DFT results

Nb2AsS10 (space group P21212); r2SCAN meta-GGA; electronic contribution to the dielectric constant from r2SCAN: 5.41